We ran LDA on r2SCAN+rVV10 geometries on an unsupported (001) nanosheet comprising 6 cationic layers of m-ZrO2 (P21/c) (2×1 cell, bare, doped with 1 Be for Zr and 1 O vacancy per 54 Å² cell, dopants in the middle layers) (remark: not checked against measurements; the doped film is only metastable) and found that its E_sol(Be) per Be, wurtzite BeO absorbed, monoclinic ZrO2 expelled is 2.505 eV per Be and its absolute difference in vacuum-level step between the doped and undoped films is 0.24 eV.
We ran r2SCAN+rVV10 on a substrate-free ultrathin film of anatase-type TiO2 (parent space group I41/amd, (101) orientation, 6 cation layers) (2×1 cell, bare, doped with 1 Be for Ti and 1 O vacancy per 39 Å² cell, dopants in the middle layers) (remark: not checked against measurements) and found that its solution energy (taking up wurtzite BeO and giving off rutile TiO2) is 2.397 eV per Be and its absolute difference in vacuum-level step between the doped and undoped films is 0.19 eV.
We ran r2SCAN+rVV10 on an unsupported (-111) nanosheet comprising 6 cationic layers of m-Hf0.5Zr0.5O2 (P21/c) (Hf and Zr in alternate planes, bare, doped with 1 Be for Hf and 1 O vacancy per 44 Å² cell, dopants in the middle layers) (remark: not checked against measurements) and found that its E_sol(Be) per Be, wurtzite BeO absorbed, monoclinic HfO2 expelled is 3.270 eV per Be and its absolute difference in vacuum-level step between the doped and undoped films is 0.35 eV.
When a vacuum-separated HfO2 (100) slab containing 6 cation planes and constructed from the non-centrosymmetric orthorhombic structure (space group Pca2_1) (polar axis c, 1×2 cell, bare, doped with 1 Be for Hf and 1 O vacancy per 51 Å² cell, dopants in the outermost cation layer) is calculated with PBEsol on r2SCAN+rVV10 geometries (remark: not checked against measurements; the doped film is only metastable), the E_sol(Be) per Be, wurtzite BeO absorbed, monoclinic HfO2 expelled is 0.200 eV per Be and the vacuum-level offset of the doped film minus that of the undoped film (dopant-side face relative to the opposite face) is 0.03 eV.